Calculated properties

crystal; space group; method; remark; highest-frequency Γ mode without LO–TO splitting [1/cm]
TiMo2SnSe8; C2/m, monoclinic; GFN1-xTB (tight binding); "doubtful: it relaxed to a cell whose proportions differ from the given one's by over 8%; without LO-TO splitting"; 253